Computed values

When Y-doped Cu(111)/bcc Ta(110) coincidence interface (preferred site, one solute per 0.78 nm², interface cell of 14:10 surface cells, relative rotation 10.2°, strain applied to Ta 3.1% and -2.7%) is calculated with r²SCAN (remark: an idealized interface, with no sites tried inside the Ta), the distance between the yttrium solute and its closest copper neighbor is 2.66 Å, the q<sub>Bader</sub> of the Y solute is 1.54 e and the Y solute Voronoi volume is 14.3 Å^3.